cubic PtCu7 (Fm-3m)
functional: r2SCAN+rVV10
width of the hyperbolic energy window: 0.00 eV
CIELAB chroma C*ab: 6
CIELAB L*: 87
CIE a*: -1
b* component in CIE L*a*b* color space: 6
plasma energy (minimum over polarisation directions): 6.22 eV

Mg2Pd4GeSi (P4/mmm)
functional: r2SCAN
width of the hyperbolic energy window: 0.00 eV
CIELAB chroma C*ab: 33
CIELAB L*: 65
CIE a*: 30
b* component in CIE L*a*b* color space: 12
plasma energy (minimum over polarisation directions): 6.89 eV

LuNiSi (Pnma)
functional: r2SCAN
width of the hyperbolic energy window: 0.00 eV
CIELAB chroma C*ab: 7
CIELAB L*: 75
CIE a*: 0.00
b* component in CIE L*a*b* color space: 7
plasma energy (minimum over polarisation directions): 3.06 eV

Mg3Hg (I4/mmm)
functional: r2SCAN
width of the hyperbolic energy window: 0.00 eV
CIELAB chroma C*ab: 1
CIELAB L*: 94
CIE a*: 0.00
b* component in CIE L*a*b* color space: 0.00
plasma energy (minimum over polarisation directions): 7.91 eV

tetragonal Ba2Mg2Hg (I4/mmm)
functional: r2SCAN
width of the hyperbolic energy window: 0.00 eV
CIELAB chroma C*ab: 10
CIELAB L*: 85
CIE a*: -1
b* component in CIE L*a*b* color space: 10
plasma energy (minimum over polarisation directions): 3.01 eV

YNiSi3 (Cmmm)
functional: r2SCAN+rVV10
width of the hyperbolic energy window: 0.00 eV
CIELAB chroma C*ab: 0.00
CIELAB L*: 77
CIE a*: 0.00
b* component in CIE L*a*b* color space: 0.00
plasma energy (minimum over polarisation directions): 2.61 eV

YSbTe (P4/nmm)
functional: r2SCAN
width of the hyperbolic energy window: 0.71 eV
CIELAB chroma C*ab: 10
CIELAB L*: 64
CIE a*: 5
b* component in CIE L*a*b* color space: -9
plasma energy (minimum over polarisation directions): 0.84 eV

LuRh6SiAs3 (P-6m2)
functional: r2SCAN
width of the hyperbolic energy window: 0.00 eV
CIELAB chroma C*ab: 0.00
CIELAB L*: 77
CIE a*: 0.00
b* component in CIE L*a*b* color space: 0.00
plasma energy (minimum over polarisation directions): 2.90 eV

tetragonal CaSbTe2 (P4/mmm)
functional: r2SCAN+rVV10
width of the hyperbolic energy window: 0.00 eV
CIELAB chroma C*ab: 13
CIELAB L*: 81
CIE a*: -1
b* component in CIE L*a*b* color space: 12
plasma energy (minimum over polarisation directions): 6.78 eV

tetragonal SrNiSi3 (I4mm)
functional: r2SCAN
width of the hyperbolic energy window: 0.00 eV
CIELAB chroma C*ab: 6
CIELAB L*: 75
CIE a*: 2
b* component in CIE L*a*b* color space: -6
plasma energy (minimum over polarisation directions): 3.74 eV

orthorhombic MgPtGa (Pnma)
functional: r2SCAN
width of the hyperbolic energy window: 0.00 eV
CIELAB chroma C*ab: 15
CIELAB L*: 85
CIE a*: 2
b* component in CIE L*a*b* color space: 14
plasma energy (minimum over polarisation directions): 5.23 eV

tetragonal BaPdBi2 (P4/nmm)
functional: r2SCAN+rVV10
width of the hyperbolic energy window: 0.08 eV
CIELAB chroma C*ab: 18
CIELAB L*: 71
CIE a*: 5
b* component in CIE L*a*b* color space: 18
plasma energy (minimum over polarisation directions): 1.28 eV

cubic SrSn3 (Pm-3m)
functional: r2SCAN
width of the hyperbolic energy window: 0.00 eV
CIELAB chroma C*ab: 2
CIELAB L*: 93
CIE a*: -1
b* component in CIE L*a*b* color space: 2
plasma energy (minimum over polarisation directions): 4.70 eV

cubic ZrPtGa (F-43m)
functional: r2SCAN
width of the hyperbolic energy window: 0.00 eV
CIELAB chroma C*ab: 11
CIELAB L*: 72
CIE a*: 0.00
b* component in CIE L*a*b* color space: -11
plasma energy (minimum over polarisation directions): 2.62 eV

orthorhombic CaPdSn2 (Cmcm)
functional: r2SCAN
width of the hyperbolic energy window: 0.00 eV
CIELAB chroma C*ab: 1
CIELAB L*: 77
CIE a*: -1
b* component in CIE L*a*b* color space: -1
plasma energy (minimum over polarisation directions): 4.50 eV

ThAsSe (P4/nmm)
functional: r2SCAN+rVV10
width of the hyperbolic energy window: 1.12 eV
CIELAB chroma C*ab: 10
CIELAB L*: 58
CIE a*: 5
b* component in CIE L*a*b* color space: -9
plasma energy (minimum over polarisation directions): 1.31 eV

BaFe2As2 (I4/mmm)
functional: r2SCAN
width of the hyperbolic energy window: 0.00 eV
CIELAB chroma C*ab: 4
CIELAB L*: 72
CIE a*: -1
b* component in CIE L*a*b* color space: 4
flat-surface absorptance averaged over the solar spectrum: 57 %

LuZn2 (Imma)
functional: r2SCAN+rVV10
width of the hyperbolic energy window: 0.00 eV
CIELAB chroma C*ab: 13
CIELAB L*: 80
CIE a*: 1
b* component in CIE L*a*b* color space: 13
plasma energy (minimum over polarisation directions): 4.26 eV

hexagonal InNbS2 (P-6m2)
functional: r2SCAN+rVV10
width of the hyperbolic energy window: 0.07 eV
CIELAB chroma C*ab: 3
CIELAB L*: 69
CIE a*: 2
b* component in CIE L*a*b* color space: -3
plasma energy (minimum over polarisation directions): 2.50 eV

Ti4AlSiC2 (P-6m2)
functional: r2SCAN
width of the hyperbolic energy window: 0.00 eV
CIELAB chroma C*ab: 2
CIELAB L*: 73
CIE a*: 2
b* component in CIE L*a*b* color space: 0.00
plasma energy (minimum over polarisation directions): 2.89 eV

tetragonal ScTi2PtN (I4/mcm)
functional: r2SCAN+rVV10
width of the hyperbolic energy window: 0.00 eV
CIELAB chroma C*ab: 10
CIELAB L*: 78
CIE a*: 3
b* component in CIE L*a*b* color space: 10
plasma energy (minimum over polarisation directions): 2.07 eV

orthorhombic YTaB4 (Cmmm)
functional: r2SCAN
width of the hyperbolic energy window: 0.00 eV
CIELAB chroma C*ab: 2
CIELAB L*: 72
CIE a*: -2
b* component in CIE L*a*b* color space: 0.00
plasma energy (minimum over polarisation directions): 2.32 eV

AuCu3-type YIn3 (Pm-3m)
functional: r2SCAN
width of the hyperbolic energy window: 0.00 eV
CIELAB L*: 88
plasma energy (minimum over polarisation directions): 6.44 eV
power reflection coefficient at 633 nm: 73 %

1T-TaTe2 (P-3m1)
functional: r2SCAN+rVV10
width of the hyperbolic energy window: 0.00 eV
CIELAB chroma C*ab: 7
CIELAB L*: 63
CIE a*: 5
b* component in CIE L*a*b* color space: 5
plasma energy (minimum over polarisation directions): 2.48 eV

PbIn2Zr2S4 (P-3m1)
functional: r2SCAN+rVV10
width of the hyperbolic energy window: 0.46 eV
CIELAB chroma C*ab: 11
CIELAB L*: 73
CIE a*: 10
b* component in CIE L*a*b* color space: -4
plasma energy (minimum over polarisation directions): 3.11 eV

trigonal Zr2NBr2 (P-3m1)
functional: r2SCAN
width of the hyperbolic energy window: 0.72 eV
CIELAB chroma C*ab: 16
CIELAB L*: 70
CIE a*: -6
b* component in CIE L*a*b* color space: 14
plasma energy (minimum over polarisation directions): 0.53 eV

tetragonal ThSbTe (P4/nmm)
functional: r2SCAN+D4
width of the hyperbolic energy window: 0.82 eV
CIELAB chroma C*ab: 8
CIELAB L*: 66
CIE a*: -1
b* component in CIE L*a*b* color space: -8
plasma energy (minimum over polarisation directions): 1.00 eV

cubic BaGe2 (Fd-3m)
functional: r2SCAN
width of the hyperbolic energy window: 0.00 eV
CIELAB chroma C*ab: 10
CIELAB L*: 82
CIE a*: 1
b* component in CIE L*a*b* color space: 10
plasma energy (minimum over polarisation directions): 4.83 eV

hexagonal Ag3Sn2Sb (P6_3/mmc)
functional: r2SCAN
width of the hyperbolic energy window: 0.00 eV
CIELAB chroma C*ab: 2
CIELAB L*: 92
CIE a*: -1
b* component in CIE L*a*b* color space: 2
plasma energy (minimum over polarisation directions): 6.16 eV

hexagonal Nb3S4 (P6_3/m)
functional: r2SCAN+rVV10
width of the hyperbolic energy window: 0.00 eV
CIELAB chroma C*ab: 3
CIELAB L*: 71
CIE a*: -3
b* component in CIE L*a*b* color space: 0.00
plasma energy (minimum over polarisation directions): 0.89 eV

BaPd2Si2 (I4/mmm)
functional: r2SCAN
width of the hyperbolic energy window: 0.00 eV
CIELAB chroma C*ab: 21
CIELAB L*: 83
CIE a*: -2
b* component in CIE L*a*b* color space: 21
plasma energy (minimum over polarisation directions): 3.77 eV

CsTaNbTe4 (Pmm2)
functional: r2SCAN
width of the hyperbolic energy window: 0.20 eV
CIELAB chroma C*ab: 1
CIELAB L*: 62
CIE a*: 0.00
b* component in CIE L*a*b* color space: -1
plasma energy (minimum over polarisation directions): 0.99 eV